First-principles data

We ran DFT (PBEsol) on Ru substituting for Si at the (103)[010] symmetric tilt grain boundary in C11b MoSi2 (one solute atom per 0.99 nm²) (remark: not checked against measurements) and found that its solute-induced change in the work of separation per solute atom in the Rice-Wang model, lowest-energy site on either fracture surface (negative = embrittling) is -0.25 eV.

We ran optB88-vdW//rev-vdW-DF2 on the reaction PH* → H* + P* on Al/Ru-terminated RuAl(110) (remark: not checked against measurements) and found that its reaction energy at infinite separation of the adsorbed species is -0.86 eV.

When an O atom (bonded to 2 In and 2 Zn; to 3 In and 1 Zn without the defect; 3.22 Å from the defect) at interstitial H (charge -1; as a hydroxyl; nearest metals Zn at 2.5 Å, In at 2.6 Å, In at 2.6 Å, Zn at 2.7 Å and In at 2.9 Å) in amorphous oxide of In and Zn in the atomic ratio 2:1 is calculated with LAK on r2SCAN geometries (remark: such values missed their lab check; a learned potential made the glass; it may ionize in a larger cell; metals trap two of the electrons, and in HSE06 such forms are almost never as stable as charge +1; includes a lasting rearrangement of the glass), the ¹⁷O quadrupolar coupling constant C_Q is 2.29 MHz.

We ran B3LYP-D4/C-PCM on the third transition state in the aqueous cleavage of the Si-Si bond of SiF3-SiH3 (a cluster model of silicon) by F⁻ with NH4⁺ (3 further explicit waters, etchant at 1 mol/L, its parts already together, associative path; at this point: Si-Si breaks) and found that its Si–Si(leaving group) distance is 3.712 Å and its unsigned wavenumber of the imaginary mode is 42 cm⁻¹.